First-principles data

crystal; space group; system; method; remark; three-axis average of the transverse orbital MR at a field-mean free path product of 100 T nm [%]; three-axis average of the transverse orbital MR at a field-mean free path product of 1000 T nm [%]; orbital LMR at B × MFP = 100 T nm (mean of three axes) [%]; orbital LMR at B × MFP = 1000 T nm (mean of three axes) [%]
Bi2GaLa; P6/mmm, #191; r2SCAN structure; PBEsol + Boltzmann transport with a constant mean free path; "not checked against measurements; without dispersion, so weakly bound layers or chains may lie too far apart"; 13; 220; 7.4; 73
YAuSi; P63/mmc; r2SCAN structure; PBEsol + Boltzmann transport with a constant mean free path; not checked against measurements; 1.0; 36; 0.33; 8.0
Ni4La3Si4; Immm, #71; r2SCAN structure, axes a < b < c; PBEsol + Boltzmann transport with a constant mean free path; not checked against measurements; 2.8; 64; 1.0; 16
C15 LaOs2; Fd-3m; r2SCAN structure; r2SCAN + Boltzmann transport with a constant mean free path; not checked against measurements; 1.7; 31; 1.2; 27
CdTi2; I4/mmm, #139; r2SCAN structure; LAK + Boltzmann transport with a constant mean free path; not checked against measurements; 1.6; 54; 0.65; 19
Ni4YAs2; P42/mnm, #136; r2SCAN structure; PBEsol + Boltzmann transport with a constant mean free path; not checked against measurements; 3.4; 59; 1.8; 25
beta-magnesium silver antimonide; -; r2SCAN structure; HSE06 + Boltzmann transport with a constant mean free path; not checked against measurements; 1.8; 85; 0.22; 4.1
delta′-LiAl3; -; r2SCAN structure; HSE06 + Boltzmann transport with a constant mean free path; not checked against measurements; 0.63; 25; 0.21; 7.0
Na3Cu4S4; Pbam; r2SCAN structure, axes c < a < b; r2SCAN + Boltzmann transport with a constant mean free path; not checked against measurements; 1.3; 46; 0.81; 20
Ir4YB4; P42/n, #86; r2SCAN structure; PBEsol + Boltzmann transport with a constant mean free path; not checked against measurements; 2.3; 57; 1.0; 26
LuB2C; Pbam, #55; r2SCAN structure, axes c < a < b; LAK + Boltzmann transport with a constant mean free path; not checked against measurements; 1.2; 28; 0.59; 19
MoZrGe; Pnma, #62; r2SCAN structure, axes b < a < c; PBEsol + Boltzmann transport with a constant mean free path; not checked against measurements; 3.2; 77; 1.4; 26
parkerite-type Bi2Ni3S2; -; r2SCAN structure, axes c < b < a; HSE06 + Boltzmann transport with a constant mean free path; not checked against measurements; 1.3; 41; 0.77; 17
barium silicide (BaSi2); P6/mmm, #191; r2SCAN structure; r2SCAN+SOC + Boltzmann transport with a constant mean free path; "not checked against measurements; the lattice has imaginary phonons at 295 K in one or more functionals"; 1.3; 49; 0.90; 31
Ca3Ni4Ga4; I-43m; r2SCAN structure; HSE06 + Boltzmann transport with a constant mean free path; not checked against measurements; 2.9; 93; 1.5; 23
Tl3Lu; Pm-3m, #221; r2SCAN structure; PBEsol + Boltzmann transport with a constant mean free path; not checked against measurements; 3.1; 60; 1.8; 31
NiNbB2; Pnma, #62; r2SCAN structure, axes b < a < c; PBEsol + Boltzmann transport with a constant mean free path; not checked against measurements; 1.8; 46; 0.65; 15
Cd2Ca; Imma, #74; r2SCAN structure, axes a < b < c; r2SCAN+SOC + Boltzmann transport with a constant mean free path; not checked against measurements; 3.0; 66; 1.4; 28
iridium ditelluride (IrTe2); C2, #5; r2SCAN structure, axes b < a < c; LAK + Boltzmann transport with a constant mean free path; "not checked against measurements; without dispersion, so weakly bound layers or chains may lie too far apart"; 3.9; 150; 2.4; 38
BePd3; Cmcm, #63; r2SCAN structure, axes a < c < b; r2SCAN+SOC + Boltzmann transport with a constant mean free path; not checked against measurements; 1.6; 38; 0.77; 15
W2NiP3; C2/m; r2SCAN structure, axes b < c < a; r2SCAN+SOC + Boltzmann transport with a constant mean free path; not checked against measurements; 1.9; 64; 1.2; 30
BiPd; P21/c, #14; r2SCAN structure, axes a < c < b; HSE06 + Boltzmann transport with a constant mean free path; not checked against measurements; 3.5; 62; 2.0; 33
Ni6Mo2P3; Pmmn, #59; r2SCAN structure, axes a < c < b; r2SCAN + Boltzmann transport with a constant mean free path; not checked against measurements; 2.7; 57; 1.2; 21
CaCu5-type SrCu5; P6/mmm; r2SCAN structure; HSE06 + Boltzmann transport with a constant mean free path; not checked against measurements; 2.5; 52; 1.2; 21
Ru4BaSb12; Im-3, #204; r2SCAN structure; HSE06 + Boltzmann transport with a constant mean free path; not checked against measurements; 3.6; 80; 1.4; 17
β-ZrSi; Cmcm; r2SCAN structure, axes c < a < b; r2SCAN + Boltzmann transport with a constant mean free path; not checked against measurements; 2.2; 60; 1.5; 25
NbRuP; Pnma; r2SCAN structure, axes b < a < c; r2SCAN + Boltzmann transport with a constant mean free path; not checked against measurements; 2.0; 69; 0.72; 12
Lu2ReC2; Pnma; r2SCAN structure, axes b < a < c; HSE06 + Boltzmann transport with a constant mean free path; not checked against measurements; 1.2; 34; 0.52; 15
pyrite-type SiP2; Pa-3; r2SCAN structure; HSE06 + Boltzmann transport with a constant mean free path; not checked against measurements; 2.9; 120; 0.51; 6.2
Al2CoY; Cmcm, #63; r2SCAN structure, axes a < c < b; LAK + Boltzmann transport with a constant mean free path; not checked against measurements; 1.5; 33; 0.43; 12
GaAuZr; P-6m2, #187; r2SCAN structure; HSE06 + Boltzmann transport with a constant mean free path; not checked against measurements; 0.95; 48; 0.38; 13
ScAu2; I4/mmm; r2SCAN structure; PBEsol + Boltzmann transport with a constant mean free path; not checked against measurements; 0.41; 18; 0.23; 9.9